DFT results

We ran PBEsol on the jump of one host Al atom into a neighboring Al vacancy in RuAl [Pm-3m] (2.98 Å jump with fractional vector 1, 0, 0) (remark: not checked against measurements; not relaxed in its magnetic state) and found that its saddle-point energy relative to the initial state is 2.33 eV.
When the hop of a single Ag impurity into an adjacent Nb vacancy in cubic Nb [Im-3m] (2.86 Å jump with fractional vector 0.5, 0.5, 0.5) is calculated with PBEsol (remark: not checked against measurements), the saddle-point energy relative to the initial state is 0.92 eV.
We ran RPBE on the jump of one solute Ni atom into a neighboring Al vacancy in Al [Fm-3m] (2.83 Å jump with fractional vector 0, 0.5, 0.5) (remark: not checked against measurements) and found that its saddle-point energy relative to the initial state is 0.74 eV.
When the vacancy-mediated Hf self-diffusion jump in orthorhombic HfSi [Pnma] (3.38 Å jump with fractional vector 0.15, 0.5, 0.5) is calculated with r2SCAN (remark: not checked against measurements), the saddle-point energy relative to the initial state is 4.09 eV.
When the vacancy-mediated Re self-diffusion jump in tetragonal Re2Al [I4/mmm] (2.98 Å jump with fractional vector -1, 0, 0) is calculated with r2SCAN (remark: not checked against measurements), the saddle-point energy relative to the initial state is 5.35 eV.
We ran r2SCAN on the hop of a single Ir impurity into an adjacent Ta vacancy in cubic Ta [Im-3m] (2.86 Å jump with fractional vector 0.5, 0.5, 0.5) (remark: not checked against measurements) and found that its saddle-point energy relative to the initial state is 1.56 eV.
We ran PBEsol on the jump of one solute Zn atom into a neighboring Ir vacancy in Ir [Fm-3m] (2.72 Å jump with fractional vector 0, 0.5, 0.5) (remark: not checked against measurements) and found that its saddle-point energy relative to the initial state is 0.58 eV.
When the hop of a single Ni impurity into an adjacent Mo vacancy in cubic Mo [Im-3m] (2.73 Å jump with fractional vector 0.5, 0.5, 0.5) is calculated with PBEsol (remark: not checked against measurements), the saddle-point energy relative to the initial state is 0.65 eV.
We ran PBEsol on the hop of a single Mg impurity into an adjacent Rh vacancy in cubic Rh [Fm-3m] (2.69 Å jump with fractional vector 0, 0.5, 0.5) (remark: not checked against measurements) and found that its saddle-point energy relative to the initial state is 0.60 eV.
When the jump of one solute Hf atom into a neighboring Ru vacancy in Ru [P63/mmc] (2.7 Å jump with fractional vector 1, 1, 0) is calculated with RPBE (remark: not checked against measurements), the saddle-point energy relative to the initial state is 0.98 eV.
We ran PBEsol on the vacancy-mediated Al self-diffusion jump in tetragonal Al3Nb [I4/mmm] (2.88 Å jump with fractional vector -0.5, 0, -0.25, from the 2b Al site to the 4d Al site, D022 structure) (remark: not checked against measurements) and found that its saddle-point energy relative to the initial state is 0.83 eV and its reverse migration barrier is 1.21 eV.
We ran r2SCAN on the jump of one host Si atom into a neighboring Si vacancy in HfSi2 [Cmcm] (2.39 Å jump with fractional vector 0, -0.11, -0.5, from the 4c Si site whose nearest neighbor is Si at 2.39 Å to an equivalent one) (remark: not checked against measurements) and found that its saddle-point energy relative to the initial state is 0.34 eV.
When the hop of a single Sn impurity into an adjacent W vacancy in cubic W [Im-3m] (2.74 Å jump with fractional vector 0.5, 0.5, 0.5) is calculated with RPBE (remark: not checked against measurements), the saddle-point energy relative to the initial state is 0.39 eV.
When the vacancy-mediated Si self-diffusion jump in orthorhombic ScSi [Cmcm] (2.43 Å jump with fractional vector 0, -0.16, -0.5) is calculated with r2SCAN (remark: not checked against measurements; not relaxed in its magnetic state), the saddle-point energy relative to the initial state is 0.67 eV.
We ran r2SCAN on the hop of a single Sb impurity into an adjacent Ag vacancy in cubic Ag [Fm-3m] (2.9 Å jump with fractional vector 0, 0.5, 0.5) (remark: not checked against measurements) and found that its saddle-point energy relative to the initial state is 0.49 eV.
When the vacancy-mediated Al self-diffusion jump in orthorhombic Al3Ni [Pnma] (2.78 Å jump with fractional vector 0.16, 0.19, 0.45, from the 4c Al site to the 8d Al site) is calculated with r2SCAN (remark: not checked against measurements), the saddle-point energy relative to the initial state is 0.45 eV and the reverse migration barrier is 0.56 eV.
We ran r2SCAN on the hop of a single Nb impurity into an adjacent Cu vacancy in cubic Cu [Fm-3m] (2.53 Å jump with fractional vector 0, 0.5, 0.5) (remark: not checked against measurements; may depend on the cell's size) and found that its saddle-point energy relative to the initial state is 0.38 eV.
We ran PBEsol on the vacancy-mediated Zr self-diffusion jump in tetragonal Zr2Si [I4/mcm] (3.17 Å jump with fractional vector 0.18, 0.18, -0.5) (remark: not checked against measurements; not relaxed in its magnetic state) and found that its saddle-point energy relative to the initial state is 1.66 eV.
When the vacancy-mediated Ni self-diffusion jump in trigonal Ni2Al3 [P-3m1] (4.15 Å jump with fractional vector 0.33, 0.67, 0.71) is calculated with PBEsol (remark: not checked against measurements; the jump passes through an intermediate minimum), the saddle-point energy relative to the initial state is 2.43 eV.
We ran r2SCAN on the jump of one host Zr atom into a neighboring Zr vacancy in Zr3Al [Pm-3m] (3.1 Å jump with fractional vector 0.5, 0, 0.5) (remark: not checked against measurements) and found that its saddle-point energy relative to the initial state is 1.01 eV.
When the vacancy-mediated Zr self-diffusion jump in hexagonal Zr4Al3 [P6/mmm] (2.8 Å jump with fractional vector 0, 0, -0.52, from the 2e Zr site to an equivalent one) is calculated with PBEsol (remark: not checked against measurements; not relaxed in its magnetic state), the saddle-point energy relative to the initial state is 0.30 eV.
When the vacancy-mediated Si self-diffusion jump in tetragonal Pt2Si [I4/mmm] (4.08 Å jump with fractional vector -0.5, 0.5, -0.5) is calculated with RPBE (remark: not checked against measurements; the jump passes through an intermediate minimum), the saddle-point energy relative to the initial state is 3.41 eV.
When the vacancy-mediated Si self-diffusion jump in hexagonal TaSi2 [P6222] (2.55 Å jump with fractional vector 0.32, 0.16, 0.33) is calculated with RPBE (remark: not checked against measurements), the saddle-point energy relative to the initial state is 0.80 eV.
We ran r2SCAN on the vacancy-mediated Si self-diffusion jump in orthorhombic TiSi2 [Cmcm] (2.38 Å jump with fractional vector 0, 0.12, 0.5, from the 4c Si site whose nearest neighbor is Si at 2.38 Å to an equivalent one) (remark: not checked against measurements) and found that its saddle-point energy relative to the initial state is 0.27 eV.